Simulation summary

Pb2SSe (space group R-3m), -0.5% uniaxial strain along [1-100]; PBE; ΔE vs. the undeformed cell: 0.137 meV/atom; uniaxial normal stress (compression negative): -0.287 GPa
GeS, 2D sheet, uniaxial strain εxx = -1.5%, x ∥ shortest lattice vector; PBE; ΔE vs. the undeformed cell: 0.404 meV/atom; σ2D (uniaxial, tensile positive): -0.269 N/m
rhombohedral BaSrTi2O6 (space group R3m, No. 160), +0.75% biaxial strain parallel to (0001); PBEsol; ΔE vs. the undeformed cell: 1.342 meV/atom; average in-plane normal stress (+ tensile, − compressive): 2.556 GPa
Hg4CdSeTe4 (space group I-4); Stillinger-Weber (force field) (remark: without LO-TO splitting); highest phonon wavenumber at q = 0 (without LO–TO splitting): 200 1/cm
rock-salt LiCl, under an applied pressure of 3 GPa; revPBE+D3(BJ); hole effective mass mh* harmonically averaged over directions: 1.211 m_0
CsVI3 (space group P63/mmc), spins ferromagnetic; rSCAN (remark: doubtful: it includes the strain energy of another functional's geometry); E_form: -1.36 eV atom⁻¹
rock-salt BAs; PBE; D(E) averaged from about 0.2 eV below to about 0.2 eV above EF: 0.394 states/eV per atom; avg. Fermi velocity vF: 12.39 10⁵ m/s; ΔE relative to the ZB phase: 894.7 meV/atom
monoclinic Cd5PbS6 (space group Cm, No. 8), lattice fixed to that of Cd5HgS6; r²SCAN; hole effective mass mh* harmonically averaged over directions: 1.416 m_0